The (001) surface of Au5Ag6Ga [Immm] (6.0 Å film) was studied in DFT-PBEsol, where its γ_surf equals 1.2 J/m². The (11-20) surface of TiSiC2 [P3m1] (4.9 Å film) was studied in MACE-MPA-0+D3(BJ) (machine-learned potential), where its γ_surf equals 2.5 J/m². MgSc₄AgZn₂ (11-20) [R-3m, rhombohedral] (7.2 Å thick film) was studied in DFT (LDA) (remark: doubtful: it includes the strain energy of another functional's geometry), where its γ_surf equals 1.6 J/m². Within DFT (LDA), the (11-20) surface of Sc3Zn2Ga [P-3m1] (4.7 Å film) (remark: doubtful: it includes the strain energy of another functional's geometry) is found to have a γ_surf of 1.6 J/m². MgRuGa (100) [Amm2, orthorhombic] (10.5 Å thick film) was studied in DFT-r2SCAN, where its γ_surf equals 1.4 J/m². EuGa₂Al₂ (100) [I4/mmm, tetragonal] (6.3 Å thick film) was studied in DFT-PBEsol, where its γ_surf equals 1.1 J/m². Within DFT-HSE06, Hg₂ZnS₃ (100) [Cmc2₁, orthorhombic] (12.1 Å thick film) is found to have a γ_surf of 0.2 J/m². The (100) surface of Mg4Pt2Ga3 [C2/m] (13.6 Å film) was studied in DFT-HSE06 (remark: doubtful: it includes the strain energy of another functional's geometry), where its γ_surf equals 1.0 J/m². Within HISS, VMo₂ (010) [P2₁/m, monoclinic] (10.9 Å thick film) (remark: doubtful: it includes the strain energy of another functional's geometry) is found to have a γ_surf of 3.4 J/m². Within DFT-PBEsol, RaAgSF (100) [P4/nmm, tetragonal] (4.3 Å thick film) is found to have a γ_surf of 0.6 J/m². Ca₂ZrO₄ (010) [Pbam, orthorhombic] (19.6 Å thick film) was studied in WC (remark: doubtful: it includes the strain energy of another functional's geometry), where its γ_surf equals 1.3 J/m². TiTa₂NbC₄ (110) [P4/mmm, tetragonal] (8.8 Å thick film) was studied in DFT-r2SCAN, where its γ_surf equals 1.6 J/m².